Compound, Symmetry, Theory, ΔEf [eV atom⁻¹]
VAu8Al2, "Cm, #8", r2SCAN, -0.16
C6H6AgLiN4, "P21/c, #14", r2SCAN+rVV10, -0.01
α-LiUO2(PO4), "P-1, #2", r2SCAN, -2.85
Y3MgAg2, "P4/mmm, #123", r2SCAN, -0.24